Formula	Case	Method	Remark	Result
OH-terminated amorphous HfO2 (6.7 OH nm⁻²)	surface Hf atom (bonded to 6 O, and to Cl of the adsorbate; 3.2 Å below the adsorbate-free surface's top heavy atom) beside intact adsorbed MoOCl4, adsorption density 0.84 nm⁻²	PBEsol ΔSCF on r²SCAN+rVV10 geometries	its lab check passed, but had no case like this; one small patch, and a learned potential made the glass; at best metastable, as a reacted form is lower; a bond of the surface opens; less sure for a transition metal in a compound	ΔE_B(Hf 4f7/2) relative to the substrate line 0.52 eV
InGaZnO4 in the amorphous state	O atom (bonded to 2 In, 1 Ga and 1 Zn; to 3 In and 1 Ga without the defect; 2.97 Å from the defect) at an O vacancy holding one H (charge +1; as H on metal; the missing O was bonded to 1 In, 2 Ga and 1 Zn; nearest metals Zn at 2.0 Å, Ga at 2.2 Å, In at 2.3 Å, Zn at 3.3 Å and Ga at 3.4 Å)	HSE06 on r²SCAN geometries	such values missed their lab check; a learned potential made the glass; includes a lasting rearrangement of the glass	oxygen-17 quadrupolar coupling C_Q -4.25 MHz
gaseous SiH3(NMe2)	name: (dimethylamino)silane	ωB97X-D3(BJ)	-	largest angle subtended at Si by H and N 115 °
dissociative electron attachment to gas-phase MgFCl yielding MgF⁻ + Cl	-	ωB97M-V//ωB97X-D3(BJ)	not checked against measurements	reaction threshold energy from thermochemistry at 0 K 3.38 eV
fourth transition state in the aqueous cleavage of the Si-O bond of Si(OH)3-OAl(OH)2(H2O) (a cluster model of a silicate of Al) by HF	3 further explicit waters, etchant at 1 mol/L, associative path; at this point: 2 H transfers	ωB97M-V/SMD//B3LYP-D4	-	Wiberg bond order between the central Si and the leaving O 0.44; IAO net charge q(Si) of the central atom 1.93 e; IAO-derived partial atomic charge on the O being displaced -0.88 e
amorphous multicomponent oxide with In, Ga and Zn cations in a mole ratio of 5:1:3	interstitial H (charge 0; as H on metal; nearest metals Zn at 1.7 Å, In at 2.2 Å, Zn at 2.6 Å, Ga at 3.0 Å and Ga at 3.2 Å)	DFT (r2SCAN)	not checked against measurements; a learned potential made the glass; the structure isn't a minimum in HSE06; this form is never the stable one in HSE06	standard deviation of the complete electron paramagnetic resonance line shape from hyperfine coupling to indium, gallium and hydrogen nuclei 20.8 mT; residual In, Ga and H hyperfine-induced ESR width without the dominant nucleus (SD of the full spectrum about its centre) 14.0 mT; participation ratio (PR) of the spin density as a fraction of a roughly 170-atom cell 0.039
3-layer GaS with AbbA BccB CaaC stacking	site letters run upward through the stack, cations lowercase and anions uppercase	optB86b-vdW	not checked against measurements	in-plane lattice constant held at the single-layer value 3.592 Å; interlayer binding energy per van der Waals gap 19.22 meV Å⁻²; electrostatic potential difference (vacuum above minus vacuum below) -31.2 mV; out-of-plane polarization P_2D (positive upward) -0.276 pC/m
Mg-Zr co-doped h-BN-like GaN (25% Mg, 25% Zr of cation sites), constrained to be planar	σ = 0, single SQS configuration, Ga24Mg12Zr12N48	r²SCAN+rVV10	-	effective coordination number (ECN) of N 4.2; average bond length of N 2.058 Å